First-principles data

compound  case  theory  remark  H binding energy, E$_F$ at the top of the Si valence band, reference interstitial H 2.7 Å into amorphous SiO$_2$, positive when bound [eV]  E$_{bind}$(H) referenced to H interstitial 2.7 Å deep in a-SiO$_2$, E$_F$ = (E$_V$ + E$_C$)/2 of Si, positive for binding [eV]  E$_b$ (>0 bound) vs. interstitial H at 2.7 Å in a-SiO$_2$, E$_F$ = E$_{CBM}$(Si) [eV]
H at an O vacancy near the interface of HfO$_2$/SiO$_2$ on Si(001) (structural model 2)  depth 1.0 Å into a-SiO$_2$ above interface 1, the upper Si(001) face  DFT-r2SCAN  one site in one model; not checked against measurements  -0.13  0.07  -0.31